At the r2SCAN+rVV10 level, a hydroxyl-terminated MgO(111) slab (13.1 bridging OH/nm²) that has adsorbed 8.7 HCl/nm² (surface unit cell of 0.92 nm²) (remark: a rebuilt layer, which a real surface needn't reach) shows a ⟨q_Bader⟩ before modification, surface Mg sites taking up 1 added Cl of 1.75 e, a mean QTAIM (Bader) atomic charge of surface Mg in the modified surface, 1 added Cl attached of 1.75 e, an average initial length of the Mg–O back bonds left unbroken by the modification, for surface Mg atoms that bond to 1 added Cl of 2.067 angstrom and a mean bond distance from surface Mg carrying 1 added Cl to its back-bonded O neighbors, intact bonds, after modification of 2.068 angstrom.